Computed values

Crystal; Symmetry; Functional; Imaginary part of the interband dielectric function at 3 eV; Imaginary part of the interband dielectric function at 5 eV
SrAg10Al2; Fmmm; r²SCAN; 4.0; 4.1